DFT results

[HSE06] RhSbO4 in I41md, tetragonal, temperature: 300: κ_L along c at 300 K (HSE06, phonon BTE) = 58.99 W/(m K)
[HSE06] 4H-ZnS in P63mc, temperature: 300: κ_L along c at 300 K (HSE06, phonon BTE) = 29.82 W/(m K); vs observed: ZnS (cubic, F-43m): thermal conductivity = 0.27 W/(cm K) (300 K)
[HSE06] Na2InHf2O2N3 in R-3m, temperature: 300: κ_L along c at 300 K (HSE06, phonon BTE) = 2.75 W/(m K)
[HSE06] InGa5N6 in P31m, trigonal, temperature: 300: κ_L along c at 300 K (HSE06, phonon BTE) = 98.01 W/(m K)
[HSE06] Si4C4O in P-3m1, trigonal, temperature: 300: κ_L along c at 300 K (HSE06, phonon BTE) = 148.36 W/(m K)
[HSE06+D3] SbAs3O6 in P21, temperature: 300: κ_L along c at 300 K (HSE06, phonon BTE) = 3.15 W/(m K)
[HSE06] Li2Ta2TeO9 in R3c, rhombohedral, temperature: 300: κ_L along c at 300 K (HSE06, phonon BTE) = 7.22 W/(m K)
[HSE06] Sr10(AsO4)6(O2) in P-3, trigonal, temperature: 300: κ_L along c at 300 K (HSE06, phonon BTE) = 0.95 W/(m K)
[HSE06] La3Bi2ThHO3 in Pmm2, orthorhombic, temperature: 300: κ_L along c at 300 K (HSE06, phonon BTE) = 2.03 W/(m K)
[HSE06] GaSbO4 in Cmmm, orthorhombic, temperature: 300: κ_L along c at 300 K (HSE06, phonon BTE) = 44.80 W/(m K)
[HSE06] CaZnF4 in I41/a, temperature: 300: κ_L along c at 300 K (HSE06, phonon BTE) = 2.08 W/(m K)
[HSE06] spinel ZnGa2O4 in Fd-3m, cubic, temperature: 300: κ_L along c at 300 K (HSE06, phonon BTE) = 23.33 W/(m K); vs observed: thermal conductivity = 22.13 W/(m K) (spinel, single crystal, 298 K)
[HSE06] ScAlF6 in R-3, temperature: 300: κ_L along c at 300 K (HSE06, phonon BTE) = 5.85 W/(m K)
[HSE06] TaBO4 in I41/amd, temperature: 300: κ_L along c at 300 K (HSE06, phonon BTE) = 55.72 W/(m K)
[HSE06] AlSiAsO5 in C2/c, temperature: 300: κ_L along c at 300 K (HSE06, phonon BTE) = 3.37 W/(m K)
[HSE06] hexagonal delafossite CuScO2, temperature: 300: κ_L along c at 300 K (HSE06, phonon BTE) = 49.37 W/(m K)